Calculated properties

Within r²SCAN, Ir3Rh [I4/mmm] is found to have a density of states within about 0.2 eV of the Fermi energy of 0.984 states/eV per atom and an avg. Fermi velocity vF of 5.678 10⁵ m/s. Within r²SCAN, monoclinic Ag3IrNiRu2 [Cm] is found to have a density of states within about 0.2 eV of the Fermi energy of 0.783 states/eV per atom, an electron spin polarization in an energy window around EF of -12.54 % and a maximum site-projected spin moment of 1.742 μB. Within PBEsol+SOC, cubic AgAu [Pm-3m] is found to have a density of states within about 0.2 eV of the Fermi energy of 0.275 states/eV per atom and an avg. Fermi velocity vF of 13.16 10⁵ m/s. Sb2RuFeO6 [Cm] (-4.5% uniaxial strain along [100], other dimensions held) was studied in GGA-PBEsol, where its density of states within about 0.2 eV of the Fermi energy equals 0.668 states/eV per atom, its electron spin polarization in an energy window around EF equals -35.31 % and its maximum site-projected spin moment equals 3.366 μB. orthorhombic GeV5 [Cmmm] was studied in HSE, where its density of states within about 0.2 eV of the Fermi energy equals 0.449 states/eV per atom. tetragonal AgCu2Pd [P4/mmm] was studied in LDA, where its density of states within about 0.2 eV of the Fermi energy equals 0.273 states/eV per atom, its avg. Fermi velocity vF equals 8.599 10⁵ m/s, its polycrystalline shear modulus in the Voigt-Reuss-Hill approximation equals 52.30 GPa, its E_VRH equals 143.1 GPa, its C11 equals 248.2 GPa and its C12 equals 130.0 GPa. Within r²SCAN, trigonal HfPt2Se5Te [P3m1] (-0.75% equibiaxial strain in (0001)) (remark: doubtful: the average over energy may be far from the value at the Fermi level itself, and can even change the other way) is found to have a density of states within about 0.2 eV of the Fermi energy of 0.102 states/eV per atom. Within WC, tetragonal FeGa5Zr [P4/mmm] is found to have a density of states within about 0.2 eV of the Fermi energy of 0.362 states/eV per atom. Within vdW-DF-cx, rhombohedral GaHf2Mn3 [R-3m] is found to have a density of states within about 0.2 eV of the Fermi energy of 1.003 states/eV per atom. Within HSE, tetragonal AuMo2 [I4/mmm] is found to have a density of states within about 0.2 eV of the Fermi energy of 0.502 states/eV per atom and an avg. Fermi velocity vF of 6.996 10⁵ m/s. cubic CuIr7 [Fm-3m] (-1% equibiaxial strain in (001)) was studied in optB88-vdW, where its density of states within about 0.2 eV of the Fermi energy equals 1.324 states/eV per atom. Within OFR2, trigonal AgNi2Sn2 [P3m1] is found to have a density of states within about 0.2 eV of the Fermi energy of 0.353 states/eV per atom. hexagonal RuSiZr [P-62m] (uniaxial [11-20] strain of +4.5%, laterally clamped) was studied in LDA, where its density of states within about 0.2 eV of the Fermi energy equals 0.520 states/eV per atom. cubic AlFeReRu [F-43m] was studied in r²SCAN, where its density of states within about 0.2 eV of the Fermi energy equals 0.622 states/eV per atom, its avg. Fermi velocity vF equals 2.988 10⁵ m/s, its electron spin polarization in an energy window around EF equals -16.92 % and its maximum site-projected spin moment equals 2.442 μB. tetragonal Ba6LiMg [I4/mmm] was studied in r²SCAN+SOC, where its density of states within about 0.2 eV of the Fermi energy equals 1.352 states/eV per atom. Within MS1, HfCoCu4 [F-43m] is found to have a density of states within about 0.2 eV of the Fermi energy of 0.590 states/eV per atom, an electron spin polarization in an energy window around EF of -18.13 % and a maximum site-projected spin moment of 1.721 μB. monoclinic NbS6TiV [Cm] (uniaxial strain ε = -1.5% along [010]) was studied in rev-vdW-DF2, where its density of states within about 0.2 eV of the Fermi energy equals 0.565 states/eV per atom, its electron spin polarization in an energy window around EF equals 6.05 %, its maximum site-projected spin moment equals 0.895 μB, its strain-induced change in total energy equals 2.083 meV per atom and its tension-positive uniaxial stress equals -2.289 GPa. Within WC, cubic Co7Mn [Fm-3m] (+2% equibiaxial strain in (001)) is found to have a density of states within about 0.2 eV of the Fermi energy of 1.461 states/eV per atom, an electron spin polarization in an energy window around EF of -23.18 % and a maximum site-projected spin moment of 2.151 μB. Within MS-PBEl, cubic Ba2FeO6Sr [Fm-3m] is found to have a density of states within about 0.2 eV of the Fermi energy of 0.459 states/eV per atom, an electron spin polarization in an energy window around EF of -99.98 % and a maximum site-projected spin moment of 2.373 μB. Os3Pd4 [C2/m] (on the lattice of Fe3Pd4) was studied in HSE, where its density of states within about 0.2 eV of the Fermi energy equals 0.759 states/eV per atom. cubic NbTiZn4 [F-43m] (ε_biax = -4.5% in the (001) plane, all other strains zero) was studied in r²SCAN, where its density of states within about 0.2 eV of the Fermi energy equals 0.921 states/eV per atom, its strain-induced change in total energy equals 71.84 meV per atom and its average of the two in-plane principal stresses (tension taken as positive) equals -18.88 GPa. Within HSE12, MgSnB4 [P6/mmm] is found to have a density of states within about 0.2 eV of the Fermi energy of 0.207 states/eV per atom. monoclinic Co2Fe3 [C2/c] was studied in BEEF-vdW, where its density of states within about 0.2 eV of the Fermi energy equals 1.623 states/eV per atom. hexagonal B3Ru2 [P63/mmc] (strained +2.25% in shear between [11-20] and [0001]) was studied in revTPSS, where its density of states within about 0.2 eV of the Fermi energy equals 0.204 states/eV per atom. Within r²SCAN, hexagonal Nb3Ni2 [P63/mmc] (strained +3.38% in shear between [11-20] and [0001]) is found to have a density of states within about 0.2 eV of the Fermi energy of 1.118 states/eV per atom, a strain-induced change in total energy of 4.320 meV per atom and a shear stress τ of 2.435 GPa. Within LDA, tetragonal AlCo4GeMn2 [P4/mmm] (uniaxial strain ε = -1.5% along [001]) is found to have a density of states within about 0.2 eV of the Fermi energy of 0.419 states/eV per atom, an electron spin polarization in an energy window around EF of 93.35 % and a maximum site-projected spin moment of 2.720 μB. Within LDA, tetragonal MgPt4Zn3 [I4/mmm] (+2.4% equibiaxial strain in (100)) is found to have a density of states within about 0.2 eV of the Fermi energy of 0.236 states/eV per atom. Within SCAN+rVV10, rhombohedral AgCu [R-3m] (uniaxial [0001] strain of +1.5%, laterally clamped) is found to have a density of states within about 0.2 eV of the Fermi energy of 0.273 states/eV per atom, an avg. Fermi velocity vF of 12.80 10⁵ m/s, a strain-induced change in total energy of 1.932 meV per atom and a tension-positive uniaxial stress of 3.924 GPa. Within HISS, trigonal Ni2PtRu6 [P-3m1] is found to have a density of states within about 0.2 eV of the Fermi energy of 0.789 states/eV per atom. eta-AuSn4 [Ccce] (uniaxial strain ε = +1% along [010]) was studied in r²SCAN, where its density of states within about 0.2 eV of the Fermi energy equals 0.406 states/eV per atom and its tension-positive uniaxial stress equals 0.582 GPa. Within rVV10, trigonal Fe3Mn2Zn4 [P-3m1] (pressurized to 12 GPa) is found to have a density of states within about 0.2 eV of the Fermi energy of 0.690 states/eV per atom, an electron spin polarization in an energy window around EF of -3.76 % and a maximum site-projected spin moment of 2.742 μB. corundum-type titanium(III) oxide [R-3c] (uniaxial strain ε = +1.5% along [1-100]) was studied in r²SCAN, where its density of states within about 0.2 eV of the Fermi energy equals 0.408 states/eV per atom, its strain-induced change in total energy equals 1.495 meV per atom and its tension-positive uniaxial stress equals 3.539 GPa.